DFT results

Within PBEsol, layered hexagonal Al$_{0.67}$Sc$_{0.33}$N alloyed with In (16.7% of the cation sublattice), flat layers imposed (zero stress, one Al$_{24}$Sc$_{16}$In$_8$N$_{48}$ special quasirandom structure (SQS)) (remark: the same calculation in HSE06 missed its lab check) is found to have a theoretical energy gap (counting any defect levels) of 1.77 eV.

single Bi atom on freestanding 1H-phase MoSe$_2$ monolayer with two Se vacancies on opposite faces at nearest sites was studied in HSE06+rVV10 on r2SCAN+rVV10 geometries (remark: the same calculation in r2SCAN+rVV10 missed its lab check), where its binding energy at the most stable site, relative to the free atom (positive = bound) equals 3.13 eV, its E$_{TS}$ − E$_{free}$ atom for penetration through the sheet equals -1.10 eV, its ΔE at the most stable site, relative to an adatom on the defect-free sheet equals -2.73 eV and its E$_{TS}$ for penetration vs. adatom on the pristine sheet equals -0.71 eV.